an O vacancy near the interface of amorphous Al2O3 on amorphous SiO2, 0.5 Å into the amorphous Al2O3 from interface 2, at a site bonded to 3 Al by TASK (remark: one site in one model; includes a wider rearrangement of the stack; not converged with the cell's size; a lower structure may be missing; the same calculation in HSE06 missed its lab check) -> ε(+2/0) − E$_{VBM}$, a-Al$_2$O$_3$ 3.11 eV
reaction Ti(N(CH3)2)2Cp(NH)* → Ti(HN(CH3)2)(N(CH3)2)CpN* on N/Ti-terminated TiN(100) by RPBE//rev-vdW-DF2 (remark: this method puts whole depositions too far uphill) -> reaction energy for separately adsorbed reactants and products 0.32 eV
interstitial H in amorphous In-Ga-Zn oxide (In:Ga:Zn = 10:1:1), charge -1, as a hydroxyl whose O is bonded to Ga at 1.89 Å, In at 2.18 Å, with the next O 1.89 Å from H by r²SCAN (remark: a learned potential made the glass; this method's wavenumbers just missed their lab check) -> O-H stretching frequency in the harmonic approximation 3490 cm-1, length of the O–H bond 0.976 Å, Bader charge of H 0.58 e
F atom loss from gaseous CoF(CO) to form Co(CO) by r2SCAN-D4//ωB97X-D3(BJ) (remark: not checked against measurements) -> bond dissociation energy D_0 5.57 eV
splitting of chemisorbed CH$_2$C into adsorbed CHC and a hydrogen adatom on Al-terminated RuAl(100) by r2SCAN+rVV10//rev-vdW-DF2 (remark: the same calculation in rev-vdW-DF2 missed its lab check) -> activation energy from the adsorbed reactant 1.03 eV
hydroxylated monoclinic ZrO$_2$(-111) (bridging OH density 4.5 nm⁻²), band of the bend of OH bonded to two Zr (the higher in wavenumber of 2 such; 4 modes per cell) at the reacting site before the step O-H* + MoO2Cl2 → O-MoO2Cl* + HCl, A$_{cell}$ = 1.3 nm² by r2SCAN+rVV10 (remark: not checked against measurements) -> IR intensity per cell with the field normal to the surface 37 km/mol
acac adsorbed on Al/Ni-terminated NiAl(110), acac: acetylacetonate by RPBE//rev-vdW-DF2 (remark: the same calculation in rev-vdW-DF2 missed its lab check) -> E$_{form}$ (ref. CH$_4$(g), H$_2$O(g), H$_2$(g)) 5.82 eV
amorphous In-Ga-O with In:Ga = 1:1, O atom (bonded to 1 In and 2 Ga at 1.91 to 2.16 Å), pristine structure from quench run 3 by r2SCAN with semicore states (remark: such values missed their lab check; a learned potential made the glass) -> ¹⁷O QCC (C_Q) 3.51 MHz